rhombohedral Y₈GeP₃S₄(0001) surface (#166), outermost layer 4 S, subsurface 4 Y and, on the other side, outermost layer 4 Y, subsurface GeP₃
functional: r2SCAN
surface energy γ̄ (mean of top and bottom surfaces): 1.72 J/m²
mean tensile surface stress τ (in-plane average): -0.1 N/m